We ran r²SCAN+rVV10 on a surface Al atom (bonded to 9 Al, and to Ti of the adsorbate; 0.1 Å above the adsorbate-free surface's top heavy atom; one of 2 alike) beside intact adsorbed Ti(NMe2)4 on clean Al(111) (adsorption density 0.91 nm⁻²) (remark: partly dissociated, with a bond stretched by over 18%) and found that its smallest bonded Al–Al distance is 2.80 Å, its longest Al–Al bond length is 2.87 Å and its Al(surface)-Ti(adsorbate) bond distance is 3.11 Å.